Calculated properties

Q: What does r²SCAN give for the (010) NiCu₅ surface [C2/m] (7.5 Å film)?
A: The work function φ is 4.36 eV.